InAs:Si (F-43m, [Si] = 1.1×10²¹ cm⁻³, 6.25% of the As sublattice), neutral dopants in a periodic supercell, lattice constants fixed at the undoped r2SCAN+rVV10 values, without SOC by LAK on r2SCAN geometries (remark: the same calculation in HSE06 missed its lab check) => theoretical shift in bandgap energy from the undoped to the doped crystal (host-like band edges) 0.021 eV
NH<sub>2</sub>/Si(100)-(2×1)-Cl (one Cl bonded to each dimer atom), coverage 0.85 per nm², reacted: its N on 2 Si, inserted into a surface bond, and in the surface 1 Si-Si bond opened by RPBE-D3//r2SCAN+rVV10 (remark: not checked against measurements; electrons probably enter the slab's conduction band, so it's sensitive to the cell and method; other products may be lower) => reactive chemisorption energy, gas-phase reference (negative = exothermic) -2.20 eV